Calculated properties

potassium uranium oxide K2UO4 (I4/mmm), substitutional cobalt impurity at the uranium site (Co_U), under the most favorable growth conditions for the defect | r2SCAN with HSE06 band edges | formation energy with Fermi level at valence band top (charge +2): 1.09 eV | formation energy with Fermi level at valence band top (charge +1): 1.88 eV | formation energy with Fermi level at valence band top (charge 0): 3.25 eV | formation energy with Fermi level at valence band top (charge -1): 4.41 eV | formation energy with Fermi level at valence band top (charge -2): 6.06 eV | formation energy with Fermi level at valence band top (charge -3): 8.92 eV
Sc2FeAl intermetallic (P4/mmm) | r2SCAN meta-GGA | magnon bandwidth: 762 meV
BaPt3Ag2 intermetallic (P6/mmm) | r2SCAN meta-GGA | field gradient Vzz (Pt): -20.8 ×10²¹ V/m² | field gradient's asymmetry (Pt): 0.80
CoPd9Pt2 intermetallic (P4/mmm) | r2SCAN meta-GGA | states at the Fermi level per eV per atom of its element (Co 3d): 0.62 | states at the Fermi level per eV per atom of its element (Pd 4d): 0.99 | states at the Fermi level per eV per atom of its element (Pt 5d): 1.16
LaSrSbTe (R3m), tellurium-site vacancy (V_Te) | DD-RSH-CAM (remark: further charges may be stable) | transition level above valence band (+2/+1): 0.65 eV | transition level below conduction band (+2/+1): 0.28 eV
Cr5Ir intermetallic (Cmmm) | r2SCAN meta-GGA | field gradient Vzz (Ir): 10.4 ×10²¹ V/m² | field gradient's asymmetry (Ir): 0.30 | quadrupole coupling size (Ir): 205 MHz | highest NQR line (Ir): 104 MHz
cristobalite-type GeO2 (P41212), substitutional antimony impurity at the germanium site (Sb_Ge), under the most favorable growth conditions for the defect | r2SCAN with HSE06 band edges | formation energy with Fermi level in mid gap: 1.15 eV
AgIO3 (Pca21), using the r2SCAN-rVV10 relaxed structure | G0W0@r2SCAN, plus r2SCAN's shift by spin-orbit coupling | calculated least direct gap: 4.40 eV; vs expt.: band gap 3.4 eV (approximate value)
RbAgPu2Cl8 (P2/m) | r2SCAN+rVV10 shifted to the HSE06 gap | onset of direct absorption at 10 per μm: 5.87 eV
Zr6Mn2Pt (Immm) | r2SCAN meta-GGA | Curie temperature: 395 K | mean field temperature: 714 K | Curie Weiss temperature: 713 K | magnon bandwidth: 294 meV | spin wave stiffness: 941 meV Å² | exchange stiffness: 5.0 pJ/m
FeCo(110) [Pm-3m] deposited on Bi12SiO20(110) [I23] | r2SCAN+rVV10 with HSE06 band edges (remark: this method failed a lab check: a barrier's change between two metals on one substrate) | electron barrier: 1.28 eV
yttrium indium selenide YInSe3 (P3m1) | r2SCAN+rVV10 | rms displacement at 298 K (Y, c): 0.126 Å | rms displacement at 298 K (Y, perpendicular to c): 0.093 Å | rms displacement at 298 K (In, c): 0.118 Å | rms displacement at 298 K (In, perpendicular to c): 0.114 Å | rms displacement at 298 K (Se, c): 0.113 Å | rms displacement at 298 K (Se, perpendicular to c): 0.107 Å
MgBa2AsP (Cmc21), negative charge carriers (e⁻) | r2SCAN+SOC | highest power factor over relaxation time (with a coefficient of at least 100 microvolt per K, 900 K): 32 ×10¹⁰ W/(m K² s)
sodium copper iron fluoride Na2CuFeF7 (C2/c) | r2SCAN+U | energy above hull: 6 meV/atom
CrMn6GaN2 (P4/mmm) | r2SCAN+SOC | magnetic anisotropy constant: -0.32 MJ/m³ | magnetic anisotropy energy: -0.036 meV per magnetic atom
Rh2Pd3Pt2 intermetallic (P-1) | r2SCAN meta-GGA | field gradient Vzz (Pt): -1.83 ×10²¹ V/m² | field gradient's asymmetry (Pt): 0.54